First-principles data

compound  symmetry  system  functional  remark  result  measured
C3H12AlN  R3m  same cell size and shape as C3H12GaN  LDA  -  hole effective mass mh* harmonically averaged over directions 2.806 m0  -
AsRuTe  P21  -  PBEsol  -  hole effective mass mh* harmonically averaged over directions 0.746 m0  -
ScB4As5  I-4  -  GFN1-xTB (tight binding)  -  hole effective mass mh* harmonically averaged over directions 0.392 m0; modulus of rigidity (Hill average) 32.02 GPa; polycrystalline Young's modulus (Hill) 89.41 GPa; elastic tensor component C11 164.1 GPa; elastic tensor component C12 133.4 GPa  -
FHfN  R-3m  -  PBEsol  -  hole effective mass mh* harmonically averaged over directions 1.364 m0; modulus of rigidity (Hill average) 66.43 GPa; polycrystalline Young's modulus (Hill) 178.6 GPa; elastic tensor component C11 326.2 GPa; elastic tensor component C12 165.7 GPa  -
C6H4BrNO2  P1  pressurized to 2 GPa  GLLB-SC  doubtful  hole effective mass mh* harmonically averaged over directions 2.330 m0  -
Ba4Br10Sn  I4/m  -  AM05  -  hole effective mass mh* harmonically averaged over directions 1.732 m0  -
Ge3H3O6Sc  R3m  -  r²SCAN  doubtful  hole effective mass mh* harmonically averaged over directions 4.204 m0  -
CsCl-type SrTe  Pm-3m  -  r²SCAN  -  hole effective mass mh* harmonically averaged over directions 0.283 m0; median energy of optical excitations 4.759 eV  -
O  C2/m  at 1.5 GPa  HSE06+D3(BJ)  doubtful  hole effective mass mh* harmonically averaged over directions 1.479 m0  -
Al2BaO4  P6322  +2.4% uniaxial strain parallel to [0001]  PBEsol  doubtful  hole effective mass mh* harmonically averaged over directions 1.903 m0  -
BaBi4O8Sr  Cm  -  rev-vdW-DF2  doubtful  hole effective mass mh* harmonically averaged over directions 2.388 m0  -
CS2  Cmce  at 1.5 GPa  r2SCAN+rVV10  -  hole effective mass mh* harmonically averaged over directions 0.847 m0  -
M'-type LuO4Ta  -  biaxially strained by -1.5% in the (010) plane  r²SCAN  -  hole effective mass mh* harmonically averaged over directions 2.218 m0; median energy of optical excitations 9.391 eV; E_strained − E_unstrained 7.284 meV per atom; direction-averaged in-plane stress σip (positive for tension) -5.966 GPa  -
AgGaS2  R3m  same cell size and shape as AgAlS2  LDA  -  hole effective mass mh* harmonically averaged over directions 0.554 m0  -
PbS  P63mc  -  r2SCAN-L  -  hole effective mass mh* harmonically averaged over directions 0.441 m0  PbS (halite, Fm-3m): hole mass 0.1 m_e (density-of-states)
C4H12CuN2O4  P21/c  pressurized to 0.5 GPa  HSE06+D3  doubtful: two programs disagree under rVV10  hole effective mass mh* harmonically averaged over directions 4.316 m0  -
C22H12S4  P-1  -  HSE06+D3(BJ)  doubtful  hole effective mass mh* harmonically averaged over directions 3.524 m0  -
MgTiS3  C2/c  on the lattice of MgSiS3  r²SCAN  -  hole effective mass mh* harmonically averaged over directions 1.571 m0  -
C16H11BrO  P21/c  -  r2SCAN+D3(BJ)  doubtful: the cell isn't fully relaxed  hole effective mass mh* harmonically averaged over directions 4.579 m0  -
Al2O5Si  Pnnm  pressurized to 16 GPa  r²SCAN  -  hole effective mass mh* harmonically averaged over directions 3.379 m0; median energy of optical excitations 14.74 eV  -
C6H8N2O4S  P21/m  -  rVV10  doubtful  hole effective mass mh* harmonically averaged over directions 7.406 m0  -
CaHMgP  R-3m  -  PBEsol  -  hole effective mass mh* harmonically averaged over directions 0.357 m0; modulus of rigidity (Hill average) 39.07 GPa; polycrystalline Young's modulus (Hill) 94.18 GPa; elastic tensor component C11 113.3 GPa; elastic tensor component C12 36.55 GPa  -
AlGaN4Sc2  Pm  -  r²SCAN  -  hole effective mass mh* harmonically averaged over directions 1.648 m0  -
K3SeTaTe3  R3m  -0.5% uniaxial strain parallel to [0001]  r²SCAN  -  hole effective mass mh* harmonically averaged over directions 0.711 m0  -